Computed values

Task: estimate the r²SCAN+rVV10 result for bismuth(III) azide [P-1].
Answer: K/G 1.78, compressional wave velocity 3.32 km s⁻¹, transverse sound velocity 1.88 km s⁻¹, average speed of sound 2.09 km s⁻¹, Debye temperature θ_D 262 K and minimum lattice thermal conductivity κ_min 0.70 W/(m·K)

Task: estimate the r²SCAN+rVV10 result for InSnTe3 [P-31m].
Answer: K/G 2.24, compressional wave velocity 2.60 km s⁻¹, transverse sound velocity 1.38 km s⁻¹, average speed of sound 1.54 km s⁻¹, Debye temperature θ_D 141 K and minimum lattice thermal conductivity κ_min 0.28 W/(m·K)

Q: What does r2SCAN give for CuGa4Y5 [P4/mmm] (remark: metallic, and in good metals electrons carry most of the heat)?
A: The K/G is 2.08, the compressional wave velocity is 4.47 km s⁻¹, the transverse sound velocity is 2.42 km s⁻¹, the average speed of sound is 2.70 km s⁻¹, the Debye temperature θ_D is 285 K and the minimum lattice thermal conductivity κ_min is 0.65 W/(m·K).

Q: What does r2SCAN give for IrMg3Pt2Y3 [P-62m] (remark: metallic, and in good metals electrons carry most of the heat)?
A: The K/G is 2.96, the compressional wave velocity is 4.08 km s⁻¹, the transverse sound velocity is 1.97 km s⁻¹, the average speed of sound is 2.21 km s⁻¹, the Debye temperature θ_D is 238 K and the minimum lattice thermal conductivity κ_min is 0.58 W/(m·K).

Q: What does r2SCAN give for CoPdY2 [P4/mmm] (remark: metallic, and in good metals electrons carry most of the heat)?
A: The K/G is 2.03, the compressional wave velocity is 4.53 km s⁻¹, the transverse sound velocity is 2.47 km s⁻¹, the average speed of sound is 2.76 km s⁻¹, the Debye temperature θ_D is 300 K and the minimum lattice thermal conductivity κ_min is 0.70 W/(m·K).

Q: What does r2SCAN give for CeZn3 [Pnma] (remark: metallic, and in good metals electrons carry most of the heat)?
A: The K/G is 2.07, the compressional wave velocity is 3.75 km s⁻¹, the transverse sound velocity is 2.04 km s⁻¹, the average speed of sound is 2.27 km s⁻¹, the Debye temperature θ_D is 252 K and the minimum lattice thermal conductivity κ_min is 0.61 W/(m·K).

Task: estimate the r2SCAN result for Ca2Pd3ZnGa4 [P-4m2] (remark: metallic, and in good metals electrons carry most of the heat).
Answer: K/G 5.05, compressional wave velocity 4.10 km s⁻¹, transverse sound velocity 1.62 km s⁻¹, average speed of sound 1.84 km s⁻¹, Debye temperature θ_D 205 K and minimum lattice thermal conductivity κ_min 0.58 W/(m·K)

Q: What does r2SCAN give for O4SbSc [I41md]?
A: The K/G is 2.02, the compressional wave velocity is 7.69 km s⁻¹, the transverse sound velocity is 4.20 km s⁻¹, the average speed of sound is 4.69 km s⁻¹, the Debye temperature θ_D is 612 K and the minimum lattice thermal conductivity κ_min is 1.7 W/(m·K).

Task: estimate the r2SCAN result for O3TaZn [P-1].
Answer: K/G 3.33, compressional wave velocity 5.62 km s⁻¹, transverse sound velocity 2.60 km s⁻¹, average speed of sound 2.93 km s⁻¹, Debye temperature θ_D 365 K and minimum lattice thermal conductivity κ_min 1.1 W/(m·K)

Task: estimate the r²SCAN+rVV10 result for C12H22N2O2S2 [P-1].
Answer: K/G 2.06, compressional wave velocity 4.08 km s⁻¹, transverse sound velocity 2.21 km s⁻¹, average speed of sound 2.47 km s⁻¹, Debye temperature θ_D 362 K and minimum lattice thermal conductivity κ_min 1.1 W/(m·K)

Q: What does r2SCAN give for Hf2N2O [P21/m]?
A: The K/G is 1.93, the compressional wave velocity is 5.37 km s⁻¹, the transverse sound velocity is 2.97 km s⁻¹, the average speed of sound is 3.31 km s⁻¹, the Debye temperature θ_D is 426 K and the minimum lattice thermal conductivity κ_min is 1.2 W/(m·K).

Q: What does r²SCAN+U give for NaMn3(HPO4)2(PO4) [C2/c]?
A: The K/G is 2.35, the compressional wave velocity is 6.66 km s⁻¹, the transverse sound velocity is 3.47 km s⁻¹, the average speed of sound is 3.88 km s⁻¹, the Debye temperature θ_D is 521 K and the minimum lattice thermal conductivity κ_min is 1.5 W/(m·K).